r2SCAN meta-GGA run on MoW4 [I4/m], wavelength: 633, thickness: 10 finished: C* = 3, solar absorptance of a flat surface = 38 %, T_vis (10 nm film) = 16 %, photon-energy span of the hyperbolic band = 0.00 eV
r2SCAN+rVV10 run on RbAlTe2 [I-4m2] finished: net spin moment = 0.0 μB per atom
r2SCAN, of the electrons alone run on SrRa2I6 [I4/mmm] finished: n_max − n_min = 0.005, refractive index n = 1.879
r2SCAN+rVV10 run on AuCs2N3 [P4/mbm] finished: density = 5.30 g/cm^3, formation energy ΔE_cp relative to the most competing phases = 23 meV atom⁻¹, cohesive energy E_c = 3.56 eV/atom
r2SCAN meta-GGA run on SnFeLu [F-43m] finished: largest site-resolved magnetic moment = 2.52 μB, μ_0M_s = 0.00 T, absolute spin polarisation at the Fermi level = 0.0 %, lowest energy among non-FM spin configurations, referenced to FM = -64 meV per magnetic atom
r2SCAN meta-GGA run on InAlO3 [R-3] finished: effective hole mass m_h* along the direction of largest mass = 3.53 m₀, VB1–VB2 splitting at the VBM = 0.21 eV, smallest splitting between the lowest and next conduction bands near the conduction band minimum = 3.16 eV, minimum splitting between the top two valence bands near the VBM = 0.01 eV
r2SCAN, of the electrons alone, at long wavelengths run on YRbCs2F6 [Fm-3m] finished: refractive index n = 1.455, n_max − n_min = 0.000
GGA-PBEsol run on Sn2Ru2Sr [I4/mmm] finished: calculated band gap = 0.0 eV
r2SCAN meta-GGA run on SrICl [Pnma] finished: density = 4.41 g/cm^3, formation energy ΔE_cp relative to the most competing phases = -12 meV atom⁻¹, cohesive energy E_c = 3.87 eV/atom [lab value: SrICl (phase not stated): density = 4.1 g/cm³ (Eu2+-doped)]
r2SCAN, of the electrons alone run on CrLiNaO4 [Imma] finished: refractive index n = 1.783, n_max − n_min = 0.065
r2SCAN meta-GGA run on OsMn3Ta2C [P4/mmm] finished: volume = 13 Å³ per atom
r2SCAN meta-GGA run on cobalt trifluoride [R-3c] finished: largest site-resolved magnetic moment = 3.01 μB, μ_0M_s = 0.00 T [lab value: ordered moment = 4.4 μB (rhombohedral VF3 type, for Co, neutron diffraction)]
r2SCAN meta-GGA run on Pt2LuB [P6222] finished: net spin moment = 0.0 μB per atom
r2SCAN+rVV10 run on BiGeNbO6 [P312] finished: formation enthalpy = -2.1 eV/atom
r2SCAN meta-GGA run on YIrAl [Pnma] finished: formation enthalpy = -1.0 eV/atom
r2SCAN+rVV10, averaged at 300 K run on HgGeSe3 [C222] finished: mean hole effective mass m_h* = 0.85 m₀
optB86b-vdW run on TeIBr [P21/m] finished: formation enthalpy = -0.2 eV/atom
r2SCAN+D4, averaged at 300 K run on HgBi2S4 [Fd-3m] finished: mean hole effective mass m_h* = 1.62 m₀
r2SCAN meta-GGA run on InAuTh [P-62m] finished: net spin moment = 0.0 μB per atom
r2SCAN+rVV10 run on CrAcO3 [Pm-3m] finished: DOS effective mass of electrons m_de = 3.85 m₀, effective electron mass m_n* in the direction of lowest mass = 0.82 m₀, m*_e along the heaviest axis = 0.82 m₀, vertical energy gap from the conduction band edge to the next band up = 0.00 eV, DOS effective mass m_d* for holes = 15.48 m₀, m_h* along the lightest direction = 3.50 m₀
r2SCAN meta-GGA run on Co2NbYGe2Si2 [Pmma] finished: volume = 15 Å³ per atom
HSE06 hybrid DFT run on SrSb2O8C2 [Ccc2] finished: calculated min. direct gap = 4.42 eV, calculated band gap in the presence of spin-orbit coupling = 4.19 eV
r2SCAN meta-GGA run on CdHgLa [P-6m2] finished: formation enthalpy = -0.5 eV/atom
r2SCAN meta-GGA run on NbCd2AgF6 [P-31m] finished: energy width ΔE of the transparent range above the lowest plasmon resonance = 1.11 eV, photon-energy span of the hyperbolic band = 2.77 eV, C* = 3, L* value = 83, a* (CIE 1976 L*a*b*) = 0.00, b* component in CIE L*a*b* color space = 3